Computed values

Calculations on Y3Nb on amorphous SiO2 with r²SCAN (remark: a learned potential made the glass) yield an effective work function of 3.273 eV and a work function of the parted electrode of 2.876 eV.

Calculations on IrZr on top of a-HfO₂ with r²SCAN (remark: a learned potential made the glass; this method failed a lab check: effective work function on HfO₂) yield an effective work function of 3.814 eV.

Calculations on crystalline silver on top of a-Al₂O₃ with r²SCAN (remark: a learned potential made the glass; this method failed its lab check) yield an effective work function of 4.334 eV.

With r²SCAN, we obtain for crystalline MoTaN2 on amorphous Al2O3 with 2 O/nm² between them (remark: a learned potential made the glass; this method failed its lab check) an effective work function of 4.045 eV.

Calculations on crystalline Zr₃Mg on top of a-HfSiO₄, interfacial oxygen 7 nm⁻² with r²SCAN (remark: a learned potential made the glass; this method failed its lab check) yield an effective work function of 3.817 eV.

Calculations on LuTa on top of a-HfO₂ with r²SCAN (remark: a learned potential made the glass; this method failed a lab check: effective work function on HfO₂) yield an effective work function of 3.354 eV.

With r²SCAN, we obtain for Zn3Al on amorphous ZrO2 (remark: a learned potential made the glass; this method failed a lab check: effective work function on HfO₂) an effective work function of 3.734 eV.

With r²SCAN, we obtain for Pd₃Os on top of a-SiO₂ (remark: a learned potential made the glass) an effective work function of 4.607 eV, a work function of the parted electrode of 4.730 eV and a unrelaxed work of separation of 0.465 J/m².

With r²SCAN, we obtain for crystalline Hf₃W on top of a-HfSiO₄, interfacial oxygen 7 nm⁻² (remark: a learned potential made the glass; this method failed its lab check) an effective work function of 3.962 eV.

Calculations on crystalline Hf₃WN₄ on top of a-ZrO₂ with r²SCAN (remark: a learned potential made the glass; this method failed its lab check) yield an effective work function of 4.206 eV.

Calculations on largely disordered BeTl on top of a-Al₂O₃ with r²SCAN (remark: a learned potential made the glass; this method failed its lab check) yield an effective work function of 3.943 eV.

Calculations on largely disordered HfPt on top of a-Al₂O₃, interfacial oxygen 4.5 nm⁻² with r²SCAN (remark: a learned potential made the glass; this method failed its lab check) yield an effective work function of 4.076 eV.

With r²SCAN, we obtain for crystalline IrPt on top of a-ZrO₂, interfacial oxygen 7 nm⁻² (remark: a learned potential made the glass; this method failed its lab check) an effective work function of 6.150 eV.

Calculations on crystalline CrRu on top of a-Al₂O₃, interfacial oxygen 7 nm⁻² with r²SCAN (remark: a learned potential made the glass; this method failed its lab check) yield an effective work function of 5.181 eV.

With r²SCAN, we obtain for crystalline Zr3TaN4 on amorphous Al2O3 with 4.5 O/nm² between them (remark: a learned potential made the glass; this method failed its lab check) an effective work function of 4.484 eV.

With r²SCAN, we obtain for crystalline V₃Pt on top of a-Al₂O₃, interfacial oxygen 2 nm⁻² (remark: a learned potential made the glass; this method failed its lab check) an effective work function of 4.017 eV.

With r²SCAN, we obtain for LuTi on amorphous HfO2 (remark: a learned potential made the glass; this method failed a lab check: effective work function on HfO₂) an effective work function of 3.299 eV.

Calculations on crystalline CdSc on top of a-HfO₂ with r²SCAN (remark: a learned potential made the glass; this method failed its lab check) yield an effective work function of 3.446 eV.

With r²SCAN, we obtain for Ni₃Au on top of a-HfO₂ (remark: a learned potential made the glass; this method failed a lab check: effective work function on HfO₂) an effective work function of 4.414 eV.

With r²SCAN, we obtain for crystalline HfZrC₂ on top of a-HfO₂ (remark: a learned potential made the glass; this method failed its lab check) an effective work function of 4.595 eV.

With r²SCAN, we obtain for crystalline Pt3Tc on amorphous Al2O3 with 2 O/nm² between them (remark: a learned potential made the glass; this method failed its lab check) an effective work function of 5.698 eV.

With r²SCAN, we obtain for crystalline Ta₃HfC₄ on top of a-ZrO₂, interfacial oxygen 2 nm⁻² (remark: a learned potential made the glass; this method failed its lab check) an effective work function of 4.345 eV.

Calculations on crystalline W₃ZrN₄ on top of a-ZrO₂ with r²SCAN (remark: a learned potential made the glass; this method failed its lab check) yield an effective work function of 4.081 eV.

Calculations on crystalline NiW on top of a-HfSiO₄ with r²SCAN (remark: a learned potential made the glass; this method failed its lab check) yield an effective work function of 4.393 eV.